DFT results

Q: What does HSE06 give for Mg substituting for Be in Sr3BeN2O in P4/mmm (1 in 4) (remark: doubtful: it includes the strain energy of another functional's geometry)?
A: The energy of substitution is 2.41 eV.

Task: estimate the MACE-MPA-0 (machine-learned potential) result for niobium substituting for tantalum (Nb_Ta) in LiBa3Ta2O9 in P-3m1, #164 (substituted fraction x = 1/6).
Answer: energy of substitution 1.05 eV

Q: What does r2SCAN give for barium substituting for cesium (Ba_Cs) in CsCaAt3 in P63/mmc, #194 (substituted fraction x = 1/6) (remark: doubtful: a reported test of magnetic order or of stability may not show what is said of it)?
A: The energy of substitution is 1.67 eV.

Task: estimate the PBEsol result for lutetium substituting for yttrium (Lu_Y) (15-fold site) in Y5Sb3 in P63/mcm, #193 (substituted fraction x = 1/20).
Answer: energy of substitution 0.36 eV

Q: What does LDA give for aluminum substituting for gallium (Al_Ga) in Y2Ir3GaSi4 in P-4m2, #115 (substituted fraction x = 1/4) (remark: doubtful: it includes the strain energy of another functional's geometry)?
A: The energy of substitution is -0.52 eV.

Task: estimate the HSE06 result for oxygen substituting for nitrogen (O_N) in La3NTe3 in C2/m, #12 (substituted fraction x = 1/4) (remark: doubtful: it includes the strain energy of another functional's geometry).
Answer: energy of substitution -2.40 eV

Q: What does LDA give for iron substituting for vanadium (Fe_V) in MgVO3 in Cmcm, #63 (substituted fraction x = 1/8) (remark: doubtful: it includes the strain energy of another functional's geometry)?
A: The energy of substitution is 3.81 eV.

Task: estimate the LDA result for lead substituting for tin (Pb_Sn) (site 2 of 8) in Sn8Si7C in Cm, #8 (substituted fraction x = 1/24) (remark: doubtful: it includes the strain energy of another functional's geometry).
Answer: energy of substitution 0.54 eV

Q: What does HSE06 give for silver substituting for copper (Ag_Cu) in Zr3NiCu2Al3 in P31m, #157 (substituted fraction x = 1/6)?
A: The energy of substitution is 0.69 eV.

Task: estimate the PBEsol result for bromine substituting for sulfur (Br_S) in RbAuZnS2 in C2/m, #12 (substituted fraction x = 1/12).
Answer: energy of substitution 1.26 eV

Task: estimate the r2SCAN result for cobalt substituting for nickel (Co_Ni) in Zr5NiSb3 in P63/mcm, #193 (substituted fraction x = 1/4).
Answer: energy of substitution 0.65 eV

Task: estimate the PBEsol result for zinc substituting for aluminum (Zn_Al) in Ta2AlC MAX phase (substituted fraction x = 1/8).
Answer: energy of substitution 0.53 eV

Q: What does SCAN+rVV10 give for nitrogen substituting for carbon (N_C) in tetragonal YC2 (substituted fraction x = 1/16) (remark: doubtful: it includes the strain energy of another functional's geometry)?
A: The energy of substitution is -1.20 eV.

Q: What does r2SCAN give for Ti substituting for Zr in ZrPd2Cu in Pmmn (1 in 8)?
A: The energy of substitution is 0.50 eV.

Task: estimate the r2SCAN result for tellurium substituting for sulfur (Te_S) (site 2 of 2) in Ag2B2S3Se in C2, #5 (substituted fraction x = 1/12).
Answer: energy of substitution 1.35 eV

Task: estimate the LDA result for iridium substituting for platinum (Ir_Pt) (next to 4 Pt and 8 W) in WPt in Amm2, #38 (substituted fraction x = 1/18) (remark: doubtful: it includes the strain energy of another functional's geometry).
Answer: energy of substitution 0.07 eV

Task: estimate the r2SCAN result for iridium substituting for silicon (Ir_Si) in xifengite (Fe5Si3) (substituted fraction x = 1/12) (remark: doubtful: the cells may differ in a second way, such as a distortion that only some of them made, so their differences needn't come from the stated change).
Answer: energy of substitution 1.21 eV

Q: What does PBEsol+D3 give for tin substituting for germanium (Sn_Ge) (next to 1 Al and 3 Ge) in AlGeP in P3m1, #156 (substituted fraction x = 1/8) (remark: doubtful: it includes the strain energy of another functional's geometry)?
A: The energy of substitution is 0.50 eV.

Q: What does HSE06+D3(BJ) give for bismuth substituting for selenium (Bi_Se) (site 2 of 2) in SeO2 in Pmc21, #26 (substituted fraction x = 1/8) (remark: doubtful: it includes the strain energy of another functional's geometry)?
A: The energy of substitution is -0.05 eV.

Q: What does PBEsol give for V substituting for W in WMoNi2 in P4/mmm (1 in 8)?
A: The energy of substitution is -0.58 eV.

Task: estimate the PBEsol result for aluminum substituting for cadmium (Al_Cd) in Cd2HgZnSe4 in Amm2, #38 (substituted fraction x = 1/8).
Answer: energy of substitution 0.03 eV

Task: estimate the SevenNet-0 (machine-learned potential) result for N substituting for O (site 1 of 2) in Na5NpO6 in C2/m (1 in 18).
Answer: energy of substitution 4.66 eV

Task: estimate the r2SCAN result for yttrium substituting for lanthanum (Y_La) (next to 4 Ag, 6 La and 4 Zn) in La4AgZn3 in P4/mmm, #123 (substituted fraction x = 1/16).
Answer: energy of substitution -0.11 eV

Q: What does PBEsol give for tin substituting for arsenic (Sn_As) in BeZnGe2As4 in I-42m, #121 (substituted fraction x = 1/16) (remark: doubtful)?
A: The energy of substitution is 1.04 eV.